HSE06 hybrid DFT predicts that the La-La pair (La_Hf–La_Hf) in monoclinic HfO2 in P21/c has an Eb (positive means attraction) for Fermi energy at mid-gap of -0.07 eV and an Eb (positive means attraction) for Fermi energy at the conduction band edge of -0.07 eV.